DFT results

wurtzite GaN in P63mc, interstitial H, charge 0, spin 1/2, about C3v symmetry, nucleus: Ga with 4 N at 1.94 to 1.96 Å, 3.8 Å from the atom with the most spin, mean of 3 alike | r2SCAN on HSE06 geometries (remark: this charge is never the stable one) | nuclear quadrupole coupling constant (NQCC) of gallium-69: 2.76 MHz | Voronoi atomic spin population ρ: 0.002 electrons